First-principles data

* Mg3Pd12In (P4/mmm): DFT-r2SCAN electrons per atom (filled shells, Pd 4d) 9.4, band centre from the Fermi level (filled shells, Pd 4d) -2.55 eV, electrons per atom (filled shells, In 5s) 1.1, band centre from the Fermi level (filled shells, In 5s) -5.95 eV, electrons per atom (filled shells, In 5p) 1.9, band centre from the Fermi level (filled shells, In 5p) -3.67 eV
* PtRh₄La₂Ge₃ (P-4m2): DFT-r2SCAN electrons per atom (filled shells, Pt 5d) 9.0, band centre from the Fermi level (filled shells, Pt 5d) -3.30 eV, electrons per atom (filled shells, Ge 4s) 1.4, band centre from the Fermi level (filled shells, Ge 4s) -9.23 eV, electrons per atom (filled shells, Ge 4p) 2.7, band centre from the Fermi level (filled shells, Ge 4p) -3.58 eV
* C₁₀H₈Cl₂CuN₂ (P-1): r2SCAN+rVV10 electrons per atom (filled shells, C 2p) 2.7, band centre from the valence band top (filled shells, C 2p) -5.36 eV, electrons per atom (filled shells, Cl 3p) 5.6, band centre from the valence band top (filled shells, Cl 3p) -1.82 eV
* C12H15N3S (P-1): r2SCAN+rVV10 electrons per atom (filled shells, S 3p) 4.4, band centre from the valence band top (filled shells, S 3p) -1.27 eV
* Tl4TeIF (P21/m): r2SCAN+rVV10 electrons per atom (filled shells, Te 5p) 4.3, band centre from the valence band top (filled shells, Te 5p) -1.65 eV, electrons per atom (filled shells, I 5p) 5.2, band centre from the valence band top (filled shells, I 5p) -2.48 eV, electrons per atom (filled shells, F 2p) 5.6, band centre from the valence band top (filled shells, F 2p) -5.04 eV
* Cr2Ni5Ru (Immm): DFT-r2SCAN electrons per atom (filled shells, Cr 3d) 5.1, band centre from the Fermi level (filled shells, Cr 3d) -2.24 eV, electrons per atom (filled shells, Ni 3d) 8.8, band centre from the Fermi level (filled shells, Ni 3d) -2.30 eV, electrons per atom (filled shells, Ru 4d) 7.3, band centre from the Fermi level (filled shells, Ru 4d) -3.34 eV
* Ga₄InAu (C2/m): DFT-r2SCAN electrons per atom (filled shells, Ga 4s) 1.2, band centre from the Fermi level (filled shells, Ga 4s) -5.75 eV, electrons per atom (filled shells, Ga 4p) 1.9, band centre from the Fermi level (filled shells, Ga 4p) -3.98 eV
* Cu₃Ni (Pmmn): DFT-r2SCAN electrons per atom (filled shells, Ni 3d) 9.0, band centre from the Fermi level (filled shells, Ni 3d) -1.34 eV, electrons per atom (filled shells, Cu 3d) 9.8, band centre from the Fermi level (filled shells, Cu 3d) -2.96 eV
* MgNaSbSe₃ (P2₁/m): r2SCAN+rVV10 electrons per atom (filled shells, Sb 5s) 1.9, band centre from the valence band top (filled shells, Sb 5s) -8.22 eV, electrons per atom (filled shells, Sb 5p) 2.4, electrons per atom (filled shells, Se 4p) 5.0, band centre from the valence band top (filled shells, Se 4p) -2.50 eV
* InAg₂La₂ (Cmmm): DFT-r2SCAN electrons per atom (filled shells, La 5d) 2.2, band centre from the Fermi level (filled shells, La 5d) -1.94 eV, electrons per atom (filled shells, La 4f) 0.2, band centre from the Fermi level (filled shells, La 4f) -1.40 eV, electrons per atom (filled shells, Ag 4d) 9.7, band centre from the Fermi level (filled shells, Ag 4d) -5.20 eV
* Sr4AsP2 (I-42d): r2SCAN+rVV10 electrons per atom (filled shells, As 4s) 1.8, band centre from the Fermi level (filled shells, As 4s) -9.10 eV, electrons per atom (filled shells, As 4p) 4.8, band centre from the Fermi level (filled shells, As 4p) -0.90 eV, electrons per atom (filled shells, P 3p) 4.8, band centre from the Fermi level (filled shells, P 3p) -0.88 eV
* PtRhY₂ (Fm-3m): DFT-r2SCAN electrons per atom (filled shells, Y 4d) 2.0, band centre from the Fermi level (filled shells, Y 4d) -2.82 eV, electrons per atom (filled shells, Rh 4d) 8.5, band centre from the Fermi level (filled shells, Rh 4d) -2.26 eV, electrons per atom (filled shells, Pt 5d) 9.0, band centre from the Fermi level (filled shells, Pt 5d) -3.67 eV
* Zn₄PtRhSi₂ (P-6m2): DFT-r2SCAN electrons per atom (filled shells, Si 3p) 3.4, band centre from the Fermi level (filled shells, Si 3p) -4.54 eV
* RhNi₆Zr₂ (C2/m): DFT-r2SCAN electrons per atom (filled shells, Zr 4d) 3.1, band centre from the Fermi level (filled shells, Zr 4d) -2.69 eV, electrons per atom (filled shells, Ni 3d) 8.8, band centre from the Fermi level (filled shells, Ni 3d) -1.93 eV, electrons per atom (filled shells, Rh 4d) 8.4, band centre from the Fermi level (filled shells, Rh 4d) -3.33 eV
* HfNi2Pt (Cmcm): DFT-r2SCAN electrons per atom (filled shells, Hf 5d) 3.1, band centre from the Fermi level (filled shells, Hf 5d) -3.35 eV, electrons per atom (filled shells, Ni 3d) 8.9, band centre from the Fermi level (filled shells, Ni 3d) -1.92 eV, electrons per atom (filled shells, Pt 5d) 8.9, band centre from the Fermi level (filled shells, Pt 5d) -4.20 eV
* YPd2In3 (Immm): DFT-r2SCAN electrons per atom (filled shells, Y 4d) 1.9, band centre from the Fermi level (filled shells, Y 4d) -2.33 eV, electrons per atom (filled shells, Pd 4d) 9.3, band centre from the Fermi level (filled shells, Pd 4d) -3.21 eV, electrons per atom (filled shells, In 5s) 1.1, band centre from the Fermi level (filled shells, In 5s) -5.65 eV